Computed values

KCaBiCl₆ [P3̄1c]
functional: r2SCAN's bands fitted to HSE06's (with spin-orbit coupling)
E_CBM − E_VBM of the bands used (HSE06+SOC): 4.04 eV